DFT results

Within B3LYP, CaCoS<sub>2</sub>O<sub>8</sub> (space group C2/m) is found to have a largest single-site spin moment (m<sub>max</sub>) of 2.695 μ_B. BaSrFeTaO<sub>6</sub> (space group F-43m) was studied in LDA (remark: not the ground state), where its largest single-site spin moment (m<sub>max</sub>) equals 3.710 μ_B. Within WC, CsOsF<sub>6</sub> (space group R-3m) is found to have a largest single-site spin moment (m<sub>max</sub>) of 1.955 μ_B. Cd<sub>2</sub>MnI<sub>6</sub> (space group P-31m) (on the lattice of Ca2MnI6) was studied in rVV10, where its largest single-site spin moment (m<sub>max</sub>) equals 4.546 μ_B. CaFeOTe (space group P2<sub>1</sub>/m) (on the lattice of CaFeOSe) was studied in HSE06 (remark: doubtful: differences from other cells or methods may come from unequal k-meshes, smearings or other settings), where its largest single-site spin moment (m<sub>max</sub>) equals 3.320 μ_B. Within PBEsol+SOC, CuSO<sub>4</sub> (space group I-4) is found to have a largest single-site spin moment (m<sub>max</sub>) of 0.619 μ_B and a largest orbital moment magnitude on any atom of 0.122 μ_B. Experiment gives CuSO4 (CuSO4 type, Pnma) an ordered moment of 0.8 μB (for Cu, neutron diffraction). ScNiAs (space group F-43m) (on the lattice of ScPdAs) was studied in LDA, where its largest single-site spin moment (m<sub>max</sub>) equals 0.000 μ_B. Mg<sub>2</sub>Mn<sub>3</sub>O<sub>8</sub> (space group P6<sub>3</sub>mc) was studied in PBEsol+SOC, where its largest single-site spin moment (m<sub>max</sub>) equals 2.738 μ_B and its largest orbital moment magnitude on any atom equals 0.020 μ_B. Within DD-RSH-CAM, Gd2Si2O7 (space group C2/m) (+1.5% biaxial strain in the (100) plane) is found to have a largest single-site spin moment (m<sub>max</sub>) of 6.983 μ_B. AgMn<sub>2</sub>InTe<sub>4</sub> (space group I-42m) (+1.5% biaxial strain in the (001) plane, other dimensions held) was studied in PBEsol, where its largest single-site spin moment (m<sub>max</sub>) equals 4.156 μ_B, its strain energy equals 3.856 meV per atom and its average in-plane normal stress (+ tensile, − compressive) equals 1.298 GPa. K<sub>2</sub>NiF<sub>2</sub>Br<sub>2</sub> (space group C2/m) was studied in r²SCAN, where its largest single-site spin moment (m<sub>max</sub>) equals 1.631 μ_B. Within r²SCAN, NiSiO3 (space group R-3) (-2.25% uniaxial strain along [0001]) is found to have a largest single-site spin moment (m<sub>max</sub>) of 1.677 μ_B, a strain energy of 4.756 meV per atom and a uniaxial stress σ (positive in tension) of -7.761 GPa.